Calculated properties

Within PBEsol, adsorbed atomic H on the (111) surface of Al (Fm-3m) (unreconstructed, with the B step (close-packed, with a triangular microfacet), on the vicinal (332) surface with terraces 13.1 Å wide, one H per 8.5 Å of step, with H at the step, in an fcc hollow, bonded to 2 Al of the terrace and 1 Al of the step's foot) is found to have a height above the unrelaxed step edge of -1.38 Å, an offset from the unrelaxed step edge towards the lower terrace of 2.58 Å and a shortest H-Al distance of 1.89 Å.
The Si solute atom at the (110) surface of W (Im-3m) (unreconstructed, with the step along [1-11], on the vicinal (5 4 -1) surface with terraces 11.6 Å wide, one Si per 8.2 Å of step, with Si attached to the step as an adatom) was studied in PBEsol, where its height above the unrelaxed step edge equals -0.33 Å, its offset from the unrelaxed step edge towards the lower terrace equals 2.38 Å and its shortest Si-W distance equals 2.52 Å.
The Zn solute atom at the (111) surface of Cu (Fm-3m) (unreconstructed, with the A step (close-packed, with a square microfacet), on the vicinal (557) surface with terraces 12.4 Å wide, one Zn per 7.6 Å of step, with Zn in place of a top-layer Cu atom at the step's foot) was studied in PBEsol, where its height above the unrelaxed step edge equals -1.93 Å, its offset from the unrelaxed step edge towards the lower terrace equals 1.54 Å and its shortest Zn-Cu distance equals 2.50 Å.